Q: What does DFT (LDA) give for a two-dimensional crystal of CuO₂Sn (P4mm, no. 99) (layer count 1)?
A: The E_form is -0.92 eV/atom.

Q: What does PET-OMat-S (machine-learned potential) give for a sheet of WMoVS6 (Cm) (1 layer) (remark: doubtful: it includes the strain energy of another functional's geometry)?
A: The E_form is -0.88 eV/atom.

Task: estimate the PET-MAD-S 1.6 (machine-learned potential) result for C₅Hf₂Ta₂W (Imm2, no. 44).
Answer: E_form -0.72 eV/atom

Q: What does DFT (LDA) give for AlGaInO₆Sc (R3, no. 146) (remark: doubtful: it includes the strain energy of another functional's geometry)?
A: The E_form is -2.81 eV/atom.

Q: What does rSCAN give for MoReW₂ (Ama2, no. 40) (remark: doubtful: it includes the strain energy of another functional's geometry)?
A: The E_form is 0.03 eV/atom.

Task: estimate the DFT-PBEsol result for a two-dimensional crystal of S₂SeSi₂Sn₂Te₅.
Answer: E_form -0.12 eV/atom

Q: What does vdW-DF-cx give for ZrGeSi4N8 (P1) (remark: doubtful: it includes the strain energy of another functional's geometry)?
A: The E_form is -1.06 eV/atom.

Task: estimate the PET-MAD-S 1.6 (machine-learned potential) result for Ag₉Ga₂Sn (P3̄m1, no. 164).
Answer: E_form 0.04 eV/atom

Task: estimate the r2SCAN+rVV10 result for MnP-type AsCo (remark: doubtful: it includes the strain energy of another functional's geometry).
Answer: E_form -0.24 eV/atom
Experiment gives AsCo (Pnma) a formation enthalpy of -40.6 kJ/mol (298.15 K).

Q: What does DFT-PBE give for GaInMgO₄ (R3m, no. 160) (remark: doubtful: it includes the strain energy of another functional's geometry)?
A: The E_form is -1.98 eV/atom.

Q: What does PET-OMat-S (machine-learned potential) give for Hf₄Sn₃ (P6/mmm, no. 191)?
A: The E_form is -0.07 eV/atom.

Q: What does PET-OMat-S+D3(BJ) (machine-learned potential) give for Bi2InSbSe6 (Cm)?
A: The E_form is -0.39 eV/atom.